Calculated properties

yttrium niobate (YNbO<sub>4</sub>) in P-4m2; HSE06; computed minimum direct band gap 3.466 eV; vs observed: YNbO4 (C2/c): optical gap 4.3 eV (luminescence excitation spectrum)
TaNbO5 in P21/m, -0.8% biaxial strain in the (001) plane; HSE06@PBE; computed minimum direct band gap 4.670 eV